First-principles data

formula; symmetry; functional; remark; magnetization M [Bohr magnetons per atom]
Br2Cs2F4Te; P-1, triclinic; r²SCAN; -; 0.00
Ni2O8Te3; C2/c, monoclinic; r2SCAN+U; -; 0.00
CaZnO2; R-3m; HSE; -; 0.00
O9ScV3; P-1, triclinic; r2SCAN+U; -; 0.00
Cd(OH)F; R3m; r2SCAN+rVV10; -; 0.00
Ni6O17V2W2; R32, rhombohedral; r2SCAN+U+rVV10; the magnetic order is undecided; 0.15
Al8O28PV7; P1, triclinic; HSE; the magnetic order is undecided; 0.18
Be8PtTe32Zn23; P-42m, tetragonal; HSEsol; -; 0.00
CHfN4Sc3Th; C2/m, monoclinic; r²SCAN; -; 0.00
sodium auride; P213, cubic; r²SCAN; -; 0.00
Ag4Ti5; P3m1, trigonal; r²SCAN; -; 0.00
K28H26O; Cm; r2SCAN+rVV10; -; 0.00
As8Ge3Mg4Ti; P-4, tetragonal; r²SCAN; -; 0.00
Ge5KNi5Sr2; P4/nmm, tetragonal; r2SCAN+rVV10; -; 0.00
calcium ferrite-type CaAl2O4; -; HSE; -; 0.00
Ag2GeS3; Cmc21, orthorhombic; r²SCAN; -; 0.00
ClF2In; C2221, orthorhombic; r²SCAN; -; 0.00
Ca8Ge15O40Pt; Pm, monoclinic; r2SCANh; -; 0.00
Y2AsO2; P42/mnm; r²SCAN; -; 0.00
B4Re3; P63/mmc, hexagonal; r²SCAN; -; 0.00
Cu2Mo4O16Sr3; P1, triclinic; r2SCAN+U; -; 0.00
As4Sr3Te3; P2/c, monoclinic; r2SCAN+rVV10; -; 0.00
CsSc10Te12; P2/m, monoclinic; r²SCAN; -; 0.00
germanium monoselenide; Ama2, orthorhombic; r2SCAN+D4; -; 0.00